DFT results

At the DFT (r2SCAN) level, MgRh6Ir in Fm-3m, no. 225 shows a DOS at the Fermi level (SOC included) of 0.94 per eV per atom and an E_coh (SOC) of 5.14 eV atom⁻¹.
At the DFT (r2SCAN) level, TmCuSb2 in P4/nmm, no. 129 shows a DOS at the Fermi level (SOC included) of 0.31 per eV per atom.
According to DFT (r2SCAN), CsHg2F8 in Immm, no. 71 has a DOS at the Fermi level (SOC included) of 0.21 per eV per atom.
At the DFT (r2SCAN) level, Ba5Au in Cm, no. 8 shows a DOS at the Fermi level (SOC included) of 0.58 per eV per atom.
At the DFT (r2SCAN) level, Sr2Pd4PtSn3 in P-4m2, no. 115 shows a DOS at the Fermi level (SOC included) of 0.54 per eV per atom.
At the DFT (r2SCAN) level, CaAu3Al7 in R-3c, no. 167 shows a DOS at the Fermi level (SOC included) of 0.38 per eV per atom.
At the DFT (r2SCAN) level, Hf6TiSb2 in P-62m shows a DOS at the Fermi level (SOC included) of 0.34 per eV per atom.
According to DFT (r2SCAN), BaPt5Sn3 in Cmcm, no. 63 has a DOS at the Fermi level (SOC included) of 0.40 per eV per atom.